Li4Al3Sb2Te2I3 (space group No. 119) was studied in hybrid DFT (HSE06), where its calculated band gap Eg equals 2.15 eV.
Within hybrid DFT (HSE06), LaTaO4 (space group No. 141) is found to have a calculated band gap Eg of 6.07 eV.
Cs2AgYCl6 (space group No. 225) was studied in an optimally tuned hybrid with spin-orbit coupling, where its calculated band gap Eg equals 7.43 eV.
Within hybrid DFT (HSE06), MnAl7Nb7WO32 (space group No. 6) is found to have a calculated band gap Eg of 2.25 eV.
PdAuSb3 (space group No. 6) was studied in DFT (r2SCAN), where its calculated band gap Eg equals 0.00 eV.
Within hybrid DFT (HSE06), Ba3Si2Se2 (space group No. 11) is found to have a calculated band gap Eg of 1.65 eV.
ZrVSi (space group No. 129) was studied in DFT-PBEsol, where its calculated band gap Eg equals 0.00 eV.
MgHfPtZn (space group F-43m) was studied in DFT (r2SCAN), where its calculated band gap Eg equals 0.00 eV.
GdSn22TaO48 (space group No. 35) was studied in DFT (r2SCAN), where its calculated band gap Eg equals 1.96 eV.
In the lab, B2O3 (phase not stated) shows a band gap of 9.0 eV. B2O3 (space group No. 7) was studied in DFT (r2SCAN), where its calculated band gap Eg equals 6.67 eV.
KY2AsTe2 (space group P-3m1) was studied in hybrid DFT (HSE06), where its calculated band gap Eg equals 0.83 eV.
CuGaGe2P4 (space group No. 82) was studied in hybrid DFT (HSE06), where its calculated band gap Eg equals 1.39 eV.